At the DFT-r2SCAN level, the (001) surface of Hf3SiO8 (I-42m) (ending in 2 O over HfSi and, on the other side, ending in 2 O over 2 Hf) shows a mean surface energy of 1.43 J/m², a filled surface states above valence top of 0.32 eV, an empty surface states below conduction bottom of 0.25 eV and a mean tensile surface stress averaged over directions of 3.7 N/m.

According to DFT-r2SCAN, the (001) surface of Zr4Co3Rh (Pm) (ending in half a plane of Co over Rh and, on the other side, ending in half a plane of Co over Zr) has a mean surface energy of 1.95 J/m² and a mean tensile surface stress averaged over directions of 1.4 N/m.

According to DFT-r2SCAN, the (100) surface of Co5B16 (Pmma) (ending in 2 B over B and, on the other side, ending in B over Co) has a mean surface energy of 2.33 J/m² and a mean tensile surface stress averaged over directions of 1.3 N/m.

At the r²SCAN+U level, the (210) surface of perovskite KNiF3 (Pm-3m) (ending in KF over NiF2 and, on the other side, ending in NiF2 over KF) shows a mean surface energy of 0.93 J/m², a filled surface states above valence top of 0.84 eV, an empty surface states below conduction bottom of 1.76 eV and a mean tensile surface stress averaged over directions of 0.2 N/m.

At the DFT-r2SCAN level, orthorhombic Cu2TiS4(001) surface (Imma) (terminated by half a plane of Cu over 2 S) shows a mean surface energy of 0.45 J/m² and a mean tensile surface stress averaged over directions of 0.0 N/m.

At the DFT-r2SCAN level, hexagonal LiEu4(CN2)3I3(11-21) surface (P63/mmc) (terminated by N over I, Eu, N, LiC2 (out of LiC3), N, Eu, I, N and Eu2I and, on the other side, terminated by N over C (out of LiC3) and N) shows a mean surface energy of 0.58 J/m² and a mean tensile surface stress averaged over directions of 0.0 N/m.

According to DFT-r2SCAN, tetragonal Zr2FePdBi2(001) surface (I-42d) (terminated by Fe (out of FePd) over Zr2Bi2 and, on the other side, terminated by Pd (out of FePd) over Zr2Bi2) has a mean surface energy of 1.47 J/m² and a mean tensile surface stress averaged over directions of 0.8 N/m.

At the DFT-r2SCAN level, tetragonal YRh2Ge2(101) surface (I4/mmm) (terminated by Y over Rh and, on the other side, terminated by Rh over Ge) shows a mean surface energy of 1.69 J/m² and a mean tensile surface stress averaged over directions of 1.0 N/m.

At the DFT-r2SCAN level, monoclinic Hf2Zr2C3(100) surface (C2/m) (terminated by Zr over Hf and, on the other side, terminated by C over Zr) shows a mean surface energy of 3.07 J/m² and a mean tensile surface stress averaged over directions of -0.5 N/m.

According to DFT-r2SCAN, tetragonal Pd8Al21(110) surface (I41/a) (terminated by Al (out of 3 Al) over Al, PdAl and 3 Al and, on the other side, terminated by Al over Pd, Al, 2 Al (out of 3 Al) and Pd) has a mean surface energy of 1.39 J/m² and a mean tensile surface stress averaged over directions of 1.3 N/m.

At the DFT-r2SCAN level, tetragonal CrMnIr2(100) surface (P4/mmm) (terminated by CrIr over MnIr and, on the other side, terminated by MnIr over CrIr) shows a mean surface energy of 2.84 J/m² and a mean tensile surface stress averaged over directions of 1.8 N/m.

According to DFT-r2SCAN, orthorhombic Sc2NiCuGa4(100) surface (Amm2) (terminated by Ga over Ga and ScNi and, on the other side, terminated by ScCu over Ga) has a mean surface energy of 1.66 J/m² and a mean tensile surface stress averaged over directions of 0.5 N/m.

According to DFT-r2SCAN, antiperovskite Sc3SnC(111) surface (terminated by C over Sc3Sn and, on the other side, terminated by Sc3Sn over C) has a mean surface energy of 1.97 J/m² and a mean tensile surface stress averaged over directions of 0.4 N/m.

At the r²SCAN+rVV10 level, the (001) surface of NH4AlF4 (P42/mbc) (ending in half a plane of H over half a plane of N, half a plane of H and F) shows a mean surface energy of 0.48 J/m², a cleavage energy of 59.5 meV/Å² and a mean tensile surface stress averaged over directions of -0.3 N/m.

According to DFT-r2SCAN, cubic Ti7VN8(111) surface (Fm-3m) (terminated by half a plane of Ti over 4 N) has a mean surface energy of 3.11 J/m² and a mean tensile surface stress averaged over directions of 0.1 N/m.

According to DFT-r2SCAN, rhombohedral Mo6Fe7(0001) surface (R-3m) (terminated by Mo over Fe and, on the other side, terminated by 3 Fe over Mo) has a mean surface energy of 2.87 J/m² and a mean tensile surface stress averaged over directions of 1.4 N/m.